Computed values

Crystal  Space group  Case  Theory  Remark  Result
double perovskite Ba₂NiMoO₆  -  element: O, face: (1 0 0)  r²SCAN+U  -  surface V_O formation energy 3.63 eV
RbNi₂F₆  Fd3̄m  -  r²SCAN  -  K0 68 GPa
Hf₃O₃N₂  Cmcm  start: r²SCAN  GW (G0W0@r²SCAN)  -  theoretical band gap Eg 4.98 eV
URu₂Pt  P4/mmm  -  r²SCAN  -  ΔHf -0.56 eV atom⁻¹
CdZn4Te5  I-4  -  r²SCAN  -  r2SCAN high-frequency relative permittivity 7.79
Bi₇V₂₄AsO₇₂  C2  -  HSE  -  theoretical band gap Eg 3.80 eV
CeRh₆Ge₄  P6̄m2  -  r²SCAN  -  density 10.15 g/cm^3; signed distance to the hull of all other phases (positive above) -41 meV per atom; cohesive energy of the solid 5.52 eV atom⁻¹; density of states at the Fermi energy 0.57 per eV per atom
Mn₂VGe  Fm3̄m  double counting: following, kelvin: 600  r²SCAN+DMFT at 600 K, paramagnetic  -  DMFT-calculated electronic gap of the paramagnet 0.0 eV; largest screened local moment along one axis from paramagnetic DMFT 0.63 μB; largest DMFT instantaneous on-site magnetic moment (z component) 2.11 μB
InSb₁₅Br₄₈  Cm  -  HSE06+D3  -  theoretical SOC-corrected band gap 2.98 eV; density 4.66 g/cm^3; signed distance to the hull of all other phases (positive above) 23 meV per atom
La2Sn2O7  P21/c  (100) surface  r²SCAN  perhaps lowered by a distortion  specific surface energy 0.91 J/m^2
chalcopyrite BeSnAs₂  I4̄2d  -  rev-vdW-DF2  -  volume 22.4 Å³/atom
ZnBe₄Te₅(1 3 0) surface  I4̄  -  r²SCAN+rVV10  -  specific surface energy 0.71 J/m^2
Ca₂BiO₂(AsO₄)  Cmc2₁  (1 1 0)-oriented surface  r²SCAN  -  specific surface energy 0.68 J/m^2
α-bismuth orthotantalate  -  -  HSE  -  n-type Fermi surface complexity factor Nv*K* from HSE06 1.8; me* (HSE06, lightest direction) 1.14 m₀; largest principal electron effective mass (HSE06) 4.50 m₀; HSE06 minimum direct CB1–CB2 splitting near the CBM 0.15 eV; assured electron complexity factor (HSE06) 1.7; assured electron density-of-states effective mass (HSE06) 2.17 m₀
Sc4N  C2/c  -  r²SCAN  -  rigidity modulus 38 GPa; Young modulus 98 GPa
Rb₃SnO₃(NH₂)  P1̄  -  HSE  -  theoretical band gap Eg 4.09 eV
Pt5SnSi  P4/mmm  (111) surface  r²SCAN  -  work function Φ 5.00 eV
RuW7S16  Amm2  -  rev-vdW-DF2  -  ΔHf -0.78 eV atom⁻¹
Ta₇Nb₈IrC₁₆  P1̄  -  r²SCAN  -  magnetic moment 0.00 μB per atom
Ba₈Ga₈O₁₉(0 1 0) surface  C2/m  -  r²SCAN  perhaps lowered by a distortion  specific surface energy 0.79 J/m^2
gamma-indium(II) selenide  R3m  -  DD-r²SCANH with spin-orbit coupling  -  bandgap difference (lowest direct − fundamental, DD-r2SCANH) 0.00 eV
Zn₈Ta₇NbO₂₈  Cm  -  r²SCANh  -  volume 13.4 Å³/atom
Mg15PdHf8O32  P1  (100) surface  r²SCAN  -  specific surface energy 0.85 J/m^2
MgZnTe₂  P4̄m2  As on the Te site  the study of a defect (r²SCAN+rVV10, against HSE06's band edges, with one trapped carrier's self-interaction removed)  -  defect formation energy E_f (EF at midgap, most favorable chemical potentials) 0.42 eV